F-decorated V_O near the interface between the (100) face of orthorhombic HfO2 and amorphous SiO2, 0.3 Å deep in the o-phase HfO2, relative to interface 1
functional: DFT-HSE06
remark: one site in one model; not checked against measurements
passivation energy ΔE_pass relative to gas-phase F2 (negative = exothermic), E_F at midgap of orthorhombic HfO2: -4.51 eV
passivation reaction energy (negative if exothermic) from HF, releasing 1/2 H2 (Fermi level at mid-gap of orthorhombic HfO2): -1.60 eV